Calculated properties

At the transition-state theory on ωB97M(2)//PBE0-D3(BJ) level, the gas-phase reaction TiCl3(OtBu) → TiCl3(OH) + Me2C=CH2 (remark: not checked against measurements) shows a lg(k∞/s⁻¹) at T = 300 °C of -0.1 and a lg(k∞/s⁻¹) at T = 400 °C of 2.0.